DFT results

With DFT-PBEsol, we obtain for Sr in Im-3m (remark: doubtful: the average over energy may be far from the value at the Fermi level itself, and can even change the other way) a density of states within about 0.4 eV of the Fermi level of 1.298 states/eV per atom.

Calculations on a two-dimensional (2D) nanosheet of ordered CrBr₀.₅Cl₂.₅ with SCAN yield a largest spin moment on one atom of 2.720 μB.

With revTPSS, we obtain for the (1 0 0) surface plane of hafnium silicon selenide (HfSiSe) in P4/nmm, no. 129 (9.0-Å-thick slab) a work function of 4.59 eV.

With DFT-r2SCAN, we obtain for the (010) surface of Na5LiC6 in Imm2 (12.1 Å film) a surface energy of 0.45 J/m².

With PBE+D3, we obtain for germanium phosphide (GeP) in C2/m, no. 12 a hole mass (harmonic mean over directions) of 0.182 m_e.

With DFT (LDA), we obtain for AlAs₃GaIn in Imm2, no. 44 (remark: doubtful: it includes the strain energy of another functional's geometry) a formation energy of -0.32 eV per atom.

With optB88-vdW, we obtain for As₈Mo₂NbTa in P1, no. 1 (remark: doubtful: it includes the strain energy of another functional's geometry) an energy of mixing from NbMoAs4 and TaMoAs4 in the Cm structure of -0.131 meV/atom.

With CHGNet 0.3.0 (machine-learned potential), we obtain for a (0001)-oriented hcp nickel surface in P6₃/mmc, no. 194 (4.0-Å-thick slab) a surface energy of 1.82 J/m². Experiment gives Ni (Fm-3m) a mean surface energy of 1.81 J/m² (solid at melting point).

Calculations on a neutral V_{Hg} center in HgPbS₂ in R3m, no. 160 (28-atom supercell, referenced to the pure elements) with DFT-r2SCAN yield a formation energy of 2.21 eV.

Calculations on a (101̄0)-oriented AgZn₂ surface in P6₃/mmc, no. 194 (8.8-Å-thick slab) with DFT-PBEsol yield a density of states within about 0.2 eV of the Fermi level of 0.386 states/eV per atom.

With DFT-PBEsol, we obtain for a slab model of the (112̄0) surface of PbTh (approximately 9 Å thick) a lattice constant a of 5.896 Å, a lattice constant b of 6.031 Å, a mean distance to the nearest neighbour of 3.316 Å and a height between the outermost atoms of 6.814 Å.

With LDA (VWN), we obtain for a (1 1 0)-oriented Ge₃Sn₄ surface in C2/m, no. 12 (8.0-Å-thick slab) (remark: doubtful: it includes the strain energy of another functional's geometry) a surface energy of 0.54 J/m².

With DFT (LDA), we obtain for a P_{S} center in a sheet of SSeZr (1 in every 12 substituted) (remark: doubtful: it includes the strain energy of another functional's geometry) a substitution energy of 2.37 eV.

With SCAN, we obtain for a two-dimensional (2D) nanosheet of Ge₂S₇SeSn₂ (remark: doubtful) a hole mass (harmonic mean over directions) of 0.421 m_e.

Calculations on O₈TaTi₂V in P1, no. 1 with DFT-r2SCAN yield a largest spin moment on one atom of 1.434 μB.

Calculations on a neutral Se vacancy in MoSSe in P-3m1 (24-atom cell) with r2SCAN+D3(BJ) yield a mean outward shift of the defect site's first shell of neighbours of -0.055 Å and a largest shift of a host atom of 0.056 Å.